Computed values

gas-phase dissociation GeMeCl → GeCl + CH3 by ωB97M-V//ωB97X-D3(BJ) (remark: not checked against measurements) -> BDE(0 K) 2.71 eV